- Cd30SnSe21S11 [Cm], Ag interstitial defect (Ag_i): r2SCAN+rVV10 lattice volume expansion due to a single silver interstitial 31.1 Å^3